ScTeZr (No. 129); DFT (r2SCAN); electrical resistivity at 300 K: 29.1 μΩ cm
Mo2SiGe3 (Cm); DFT (PBEsol); electrical resistivity at 300 K: 26.1 μΩ cm
CaMg3 (No. 225), fixed Mg3La cell; DFT (PBEsol); electrical resistivity at 300 K: 13.6 μΩ cm
GaNY3 (No. 221); DFT (PBEsol); electrical resistivity at 300 K: 25.1 μΩ cm